{"formula": "HfZrO4", "sg": "Pc", "case": "Al_Zr–V_O, polar orthorhombic phase, Hf and Zr in alternate (001) planes, charge +2, spin 1/2, on the O site with 2 Hf and 2 Zr at a mean 2.19 Å, about C1 symmetry, nucleus: Al with 6 O at 1.92 to 1.98 Å, part of the defect, 1.95 Å from the atom with the most spin", "xc": "PBEsol on HSE06 geometries", "remark": "the isotropic part lacks core polarization", "a_iso(²⁷Al) [MHz]": -21.6, "axial hyperfine coupling constant b of ²⁷Al with A∥ = a + 2b [MHz]": 0.78}
{"formula": "w-AlN", "case": "H_i–N_i, charge +1, spin 1/2, about C1 symmetry, nucleus: Al with 4 N at 1.83 to 1.90 Å, 2.66 Å from the atom with the most spin", "xc": "PBEsol on HSE06 geometries", "remark": "the isotropic part lacks core polarization", "a_iso(²⁷Al) [MHz]": 39.3, "axial hyperfine coupling constant b of ²⁷Al with A∥ = a + 2b [MHz]": 5.86}